hexagonal AlPt2 (space group P63/mmc)
functional: r2SCAN+rVV10
density of states within about 0.2 eV of the Fermi level: 0.297 states/eV per atom

orthorhombic SnGe9 (space group Imm2)
functional: LDA
density of states within about 0.2 eV of the Fermi level: 0.029 states/eV per atom

MgNiSn2H6 (space group Amm2)
functional: rev-vdW-DF2
density of states within about 0.2 eV of the Fermi level: 0.107 states/eV per atom

tetragonal VCaPbO4 (space group I4mm)
functional: revTPSS
density of states within about 0.2 eV of the Fermi level: 0.261 states/eV per atom
spin polarisation near the Fermi level: 85.14 %
largest spin moment on one atom: 0.905 μB

Ni3Au (space group R-3m), +1.5% shear strain between [1-100] and [11-20]
functional: LDA
density of states within about 0.2 eV of the Fermi level: 1.574 states/eV per atom
mean Fermi velocity: 2.220 10⁵ m/s
spin polarisation near the Fermi level: -75.77 %
largest spin moment on one atom: 0.647 μB

Mg4CuSe5 (space group I4/mmm)
functional: r²SCAN
density of states within about 0.2 eV of the Fermi level: 0.309 states/eV per atom

MoCo2Al (space group P4/mmm)
functional: PW91
density of states within about 0.2 eV of the Fermi level: 1.209 states/eV per atom
mean Fermi velocity: 2.300 10⁵ m/s
spin polarisation near the Fermi level: -10.81 %

tetragonal PbZnCu2S4 (space group I-42m)
functional: r2SCAN+D3(BJ)
density of states within about 0.2 eV of the Fermi level: 0.240 states/eV per atom